DFT results

With HSE06 hybrid DFT, we obtain for Ba₂AuCu (R3m, #160) (-1.2% strain applied along the [1-100] axis) a density of states N(E) averaged over approximately EF ± 0.2 eV of 0.506 states/eV per atom, an average band velocity magnitude at EF of 3.840 10⁵ m/s, an elastic strain energy of 0.673 meV/atom and a longitudinal stress in uniaxial tension (+) or compression (−) of -0.416 GPa.
With DFT-LDA, we obtain for CaZn₂AlSi (I-4m2, #119) a density of states N(E) averaged over approximately EF ± 0.2 eV of 0.184 states/eV per atom.
With HSE06 hybrid DFT, we obtain for GeSb₂Se₂Te₂ (R-3m, #166) (+2% (10-10) biaxial strain) a density of states N(E) averaged over approximately EF ± 0.2 eV of 0.037 states/eV per atom, an elastic strain energy of 4.881 meV/atom and an average in-plane stress (tensile positive) of 1.490 GPa.
Calculations on Hf₄ZrN₄ (I4/m, #87) with GGA-PBEsol yield a density of states N(E) averaged over approximately EF ± 0.2 eV of 0.428 states/eV per atom, a GH of 129.7 GPa, a Hill-averaged Young's modulus of 329.5 GPa, a C11 of 430.2 GPa, a C12 of 125.8 GPa and a C13 of 152.7 GPa.
Calculations on ordered Ta₀.₆Nb₀.₄ (R-3m, #166) (fixed Ta₃Mo₂ cell) with HSE06 hybrid DFT yield a density of states N(E) averaged over approximately EF ± 0.2 eV of 0.999 states/eV per atom.
With DFT-LDA, we obtain for WAl₃ (P4/mmm, #123) (remark: doubtful) a density of states N(E) averaged over approximately EF ± 0.2 eV of 0.501 states/eV per atom and an average band velocity magnitude at EF of 5.800 10⁵ m/s.
With HSE06 hybrid DFT, we obtain for Ga3AlAs2N2 (P3m1) a density of states N(E) averaged over approximately EF ± 0.2 eV of 0.050 states/eV per atom.
With WC, we obtain for Pd₂MgCu₃ (P4/mmm, #123) a density of states N(E) averaged over approximately EF ± 0.2 eV of 0.334 states/eV per atom.
With rev-vdW-DF2, we obtain for W (Cccm, #66) a density of states N(E) averaged over approximately EF ± 0.2 eV of 0.986 states/eV per atom.
With GGA-PBEsol, we obtain for La₂PtZnN (P4/mmm, #123) a density of states N(E) averaged over approximately EF ± 0.2 eV of 0.508 states/eV per atom, a GH of 45.95 GPa, a Hill-averaged Young's modulus of 119.7 GPa, a C11 of 175.5 GPa, a C12 of 62.67 GPa and a C13 of 65.55 GPa.
With rVV10, we obtain for Sc₄C₂SSe (P-6m2, #187) a density of states N(E) averaged over approximately EF ± 0.2 eV of 0.093 states/eV per atom.
With HSEsol+SOC, we obtain for CuIr₃ (Cmmm, #65) a density of states N(E) averaged over approximately EF ± 0.2 eV of 0.832 states/eV per atom and an average band velocity magnitude at EF of 4.020 10⁵ m/s.